First-principles data

rev-vdW-DF2 on r2SCAN+rVV10 geometries gives one Ne atom in densified amorphous SiO2 (at one cell's bottleneck, in a ring of 8 Si and 8 O atoms, centred 2 Å from the nearest atom of the undisturbed glass, closest contact Ne to O 2.31 Å) (remark: not checked against measurements; the glass is a bond-switching model) an activation energy of permeability (peak of the lowest-barrier path across the glass, gas-phase reference) of 0.65 eV and a diffusion barrier (highest point on the lowest-barrier path through the glass, relative to the lowest-energy site) of 0.77 eV.